First-principles data

| Compound | Space group | System | Theory | Remark | Result |
|---|---|---|---|---|---|
| InCsCl$_{2}$ | Cmcm | [100]–[001] shear strain: +4.5% | WC | - | calculated E$_{g}$^dir 1.923 eV |
| SnSiO$_{4}$ | Cc | - | DFT-LDA | doubtful | direction-averaged hole mass m$_{h}$ (harmonic mean) 3.691 m0 |
| Be15Gd6Pd8 | Fm-3m | - | PBE+U | - | total magnetic moment per atom 1.57 Bohr magnetons per atom |
| Cd2ZnBr6 | P-3m1 | - | DFT-LDA | - | CBM effective mass 0.23 m0 |